First-principles data

formula; symmetry; case; theory; largest instantaneous moment of a d shell [μB]
monoclinic FeSeO; #14; at a pressure of 15 GPa; PBEsol+DMFT; 1.323
rhombohedral TaWCo3Cu; #160; -; PBEsol+DMFT; 1.536